Computed values

Co2NiPt (No. 51) | r2SCAN | magnitude of the Co spin magnetic moment with spin-orbit coupling 2.05 Bohr magnetons | magnitude of the Ni spin magnetic moment with spin-orbit coupling 0.79 Bohr magnetons | magnitude of the Pt spin magnetic moment with spin-orbit coupling 0.37 Bohr magnetons | total spin moment M_spin with spin–orbit coupling (SOC) 4.95 μB per formula unit
FeIrS4 (No. 14) | r2SCAN | magnitude of the Fe spin magnetic moment with spin-orbit coupling 0.32 Bohr magnetons | total spin moment M_spin with spin–orbit coupling (SOC) 0.38 μB per formula unit
HfMn2Ni9 (No. 123) | r2SCAN | magnitude of the Mn spin magnetic moment with spin-orbit coupling 3.62 Bohr magnetons | total spin moment M_spin with spin–orbit coupling (SOC) 11.40 μB per formula unit
CePu4O10 (No. 139) | r2SCAN | magnitude of the Pu spin magnetic moment with spin-orbit coupling 3.42 Bohr magnetons
Cs2PuCl4F2 (No. 12) | r2SCAN+rVV10 | magnitude of the Pu spin magnetic moment with spin-orbit coupling 3.27 Bohr magnetons | total spin moment M_spin with spin–orbit coupling (SOC) 3.84 μB per formula unit
Ag2FeTeO6 (No. 148) | r2SCAN+U | magnitude of the Ag spin magnetic moment with spin-orbit coupling 0.22 Bohr magnetons | magnitude of the Fe spin magnetic moment with spin-orbit coupling 4.03 Bohr magnetons | magnitude of the O spin magnetic moment with spin-orbit coupling 0.19 Bohr magnetons | total spin moment M_spin with spin–orbit coupling (SOC) 5.98 μB per formula unit
Rb2AlNp3O12 (R-3m) | r2SCAN | magnitude of the Np spin magnetic moment with spin-orbit coupling 0.57 Bohr magnetons
K4NpO5 (No. 2) | r2SCAN | magnitude of the Np spin magnetic moment with spin-orbit coupling 0.93 Bohr magnetons
RhPd5Pt4 (C2/m) | r2SCAN | magnitude of the Rh spin magnetic moment with spin-orbit coupling 1.06 Bohr magnetons | magnitude of the Pd spin magnetic moment with spin-orbit coupling 0.30 Bohr magnetons | magnitude of the Pt spin magnetic moment with spin-orbit coupling 0.28 Bohr magnetons | total spin moment M_spin with spin–orbit coupling (SOC) 3.55 μB per formula unit
Ni2Pt5Cu2 (No. 12) | r2SCAN | magnitude of the Ni spin magnetic moment with spin-orbit coupling 0.93 Bohr magnetons | total spin moment M_spin with spin–orbit coupling (SOC) 2.92 μB per formula unit
Ti2CrMnIr2Al2 (No. 115) | r2SCAN | magnitude of the Cr spin magnetic moment with spin-orbit coupling 3.11 Bohr magnetons
Fe3Pt12Zn (No. 123) | r2SCAN | magnitude of the Fe spin magnetic moment with spin-orbit coupling 3.57 Bohr magnetons
CsCoHfS3 (P21/m) | r2SCAN | magnitude of the Co spin magnetic moment with spin-orbit coupling 1.73 Bohr magnetons
LuBiRu2O7 (No. 74) | r2SCAN | magnitude of the Ru spin magnetic moment with spin-orbit coupling 1.06 Bohr magnetons
AlPaVO6 (No. 149) | r2SCAN | magnitude of the V spin magnetic moment with spin-orbit coupling 0.76 Bohr magnetons | total spin moment M_spin with spin–orbit coupling (SOC) 1.00 μB per formula unit
La2NiPt4Sb3 (No. 115) | r2SCAN | magnitude of the Ni spin magnetic moment with spin-orbit coupling 0.77 Bohr magnetons | total spin moment M_spin with spin–orbit coupling (SOC) 0.73 μB per formula unit
Am2AuP2O (No. 12) | r2SCAN | magnitude of the Am spin magnetic moment with spin-orbit coupling 5.36 Bohr magnetons | magnitude of the P spin magnetic moment with spin-orbit coupling 0.11 Bohr magnetons | total spin moment M_spin with spin–orbit coupling (SOC) 11.92 μB per formula unit
Ra2ScReO6 (Fm-3m) | r2SCAN | magnitude of the Re spin magnetic moment with spin-orbit coupling 0.83 Bohr magnetons
KTl2VCl6 (No. 148) | r2SCAN+U+rVV10 | magnitude of the V spin magnetic moment with spin-orbit coupling 1.75 Bohr magnetons | total spin moment M_spin with spin–orbit coupling (SOC) 2.00 μB per formula unit
CrI2·2H2O (No. 12) | r2SCAN+U+rVV10 | magnitude of the Cr spin magnetic moment with spin-orbit coupling 3.12 Bohr magnetons | total spin moment M_spin with spin–orbit coupling (SOC) 4.00 μB per formula unit
K2CaPaS4 (P2/m) | r2SCAN+rVV10 | magnitude of the Pa spin magnetic moment with spin-orbit coupling 0.84 Bohr magnetons
Co2ScSbO6 (R3) | r2SCAN+U | magnitude of the Co spin magnetic moment with spin-orbit coupling 2.57 Bohr magnetons
VFeIrAl (No. 216) | r2SCAN | magnitude of the Fe spin magnetic moment with spin-orbit coupling 2.21 Bohr magnetons
Ra2AmB6O12 (R-3) | r2SCAN | magnitude of the Am spin magnetic moment with spin-orbit coupling 6.08 Bohr magnetons | total spin moment M_spin with spin–orbit coupling (SOC) 6.83 μB per formula unit
In2UBr2Cl4 (No. 12) | r2SCAN+U | magnitude of the U spin magnetic moment with spin-orbit coupling 1.78 Bohr magnetons | total spin moment M_spin with spin–orbit coupling (SOC) 1.89 μB per formula unit
Fr2MnI5 (No. 107) | r2SCAN+U+rVV10 | magnitude of the Mn spin magnetic moment with spin-orbit coupling 4.28 Bohr magnetons | total spin moment M_spin with spin–orbit coupling (SOC) 4.05 μB per formula unit
K3Ca2PtO6 (No. 12) | r2SCAN | magnitude of the Pt spin magnetic moment with spin-orbit coupling 0.14 Bohr magnetons | total spin moment M_spin with spin–orbit coupling (SOC) 0.37 μB per formula unit
Rb2WSCl5 (I4mm) | r2SCAN+U+rVV10 | magnitude of the W spin magnetic moment with spin-orbit coupling 0.64 Bohr magnetons
CuTi2Te4 (No. 227) | r2SCAN+rVV10 | magnitude of the Ti spin magnetic moment with spin-orbit coupling 0.57 Bohr magnetons | total spin moment M_spin with spin–orbit coupling (SOC) 1.06 μB per formula unit
MnFePt14 (No. 38) | r2SCAN | magnitude of the Mn spin magnetic moment with spin-orbit coupling 4.01 Bohr magnetons | magnitude of the Fe spin magnetic moment with spin-orbit coupling 3.50 Bohr magnetons
Cs3Pa3ZrTe8 (R-3m) | r2SCAN+rVV10 | magnitude of the Pa spin magnetic moment with spin-orbit coupling 1.24 Bohr magnetons | magnitude of the Zr spin magnetic moment with spin-orbit coupling 0.61 Bohr magnetons
Ta2VTe6 (No. 12) | r2SCAN+rVV10 | magnitude of the V spin magnetic moment with spin-orbit coupling 2.11 Bohr magnetons